First-principles data

| crystal | system | theory | remark | result |
|---|---|---|---|---|
| amorphous indium gallium oxide with an atomic In:Ga ratio of 1:5 | Ga atom (bonded to 4 O; 3.74 Å from the defect) at an O vacancy (charge 0; the missing O was bonded to 3 Ga; nearest metals Ga at 1.4 Å, Ga at 1.7 Å, Ga at 2.1 Å, Ga at 3.1 Å and Ga at 3.6 Å) | LAK on r²SCAN geometries | such values missed their lab check; a learned potential made the glass | C_Q (e²qQ/h) of ⁷¹Ga 29.2 MHz |
| amorphous gallium zinc oxide with an atomic Ga:Zn ratio of 5:1 | Ga atom (bonded to 4 O at 1.77 to 1.88 Å), defect-free quenched configuration #3 | HSE06 on r²SCAN geometries | such values missed their lab check; a learned potential made the glass | C_Q (e²qQ/h) of ⁷¹Ga -26.2 MHz |
| amorphous Ga2O3 | Ga atom (bonded to 6 O; 3.92 Å from the defect) at interstitial H (charge -1; as a hydroxyl; nearest metals Ga at 2.4 Å, Ga at 2.5 Å, Ga at 2.6 Å, Ga at 2.6 Å and Ga at 2.9 Å) | DFT-r2SCAN | such values missed their lab check; a learned potential made the glass; metals trap two of the electrons; includes a lasting rearrangement of the glass | C_Q (e²qQ/h) of ⁷¹Ga -25.3 MHz; asymmetry parameter η of the electric field gradient tensor 0.49 |